Calculated properties

Within r2SCAN+rVV10, Nb$_{8}$Ni$_{3}$Ru [C2/m] is found to have an E$_{f}$ of -0.1 eV atom⁻¹.

Within r2SCAN+D4, AuSO4 [I-4] is found to have an E$_{f}$ of -0.8 eV atom⁻¹.

Within MS2, Cs$_{4}$Au$_{2}$HCl [P2/m] (remark: doubtful: it includes the strain energy of another functional's geometry) is found to have an E$_{f}$ of -0.6 eV atom⁻¹.

Si$_{2}$GeP$_{4}$ [Imma] was studied in MACE-MPA-0 (machine-learned potential), where its E$_{f}$ equals 0.1 eV atom⁻¹.

Ga2S2Te [Cc] was studied in r2SCAN meta-GGA, where its E$_{f}$ equals -0.7 eV atom⁻¹.

Within r2SCAN meta-GGA, Ca6S5 [C2/m] is found to have an E$_{f}$ of -2.2 eV atom⁻¹.

RbLiMgTe$_{2}$ [I$\bar{4}$m2] was studied in optPBE-vdW, where its E$_{f}$ equals -1.1 eV atom⁻¹.

Within DFT-LDA, FeRu2Al [R-3m] (remark: doubtful: it includes the strain energy of another functional's geometry) is found to have an E$_{f}$ of -0.2 eV atom⁻¹.